{"compound": "cubic TiMn2Al", "space_group": "Fm-3m", "system": "Sn dopant on an Al site, 1/8 substitution", "method": "r2SCAN", "remark": "doubtful", "substitution energy [eV]": 0.36}